pentatitanium trisilicide (Ti5Si3) (space group P6_3/mcm), substitutional iron impurity at the silicon site by RPBE on r²SCAN geometries → local magnetic moment on Fe 1.19 Bohr magnetons